Simulation summary

With DFT-r2SCAN, we obtain for vacancy-mediated migration of Pd in Nb2N (diniobium nitride) (space group P-31m) (on Nb's site, paired with a vacancy of Nb) a Bader charge on Pd at the saddle point of -0.41 e, a magnetic moment of Pd at the transition state of 0 Bohr magnetons, a relaxation volume at the saddle point of -2.9 Å^3, a shortest Pd–N separation in the transition-state geometry of 2.13 Å and a shortest Pd–Nb separation in the transition-state geometry of 2.74 Å.
With r2SCAN on r2SCAN+rVV10 geometries, we obtain for a surface Pd atom (bonded to 9 Pd, and to C of the adsorbate; 0.2 Å above the adsorbate-free surface's top heavy atom; one of 5 alike) beside reacted Mo(CO)6 (split into C5MoO5 (on Pd) and CO (on Pd)) on pristine palladium (111) substrate (coverage 0.95 per nm²) (remark: other products may be lower) a Bader charge on Pd in the ground state of -0.01 e, a final-state Bader charge of Pd, including the core-hole charge of 0.19 e and a full span of initial-state Pd 3d5/2 XPS shifts within the set of like atoms (highest − lowest) of 0.18 eV.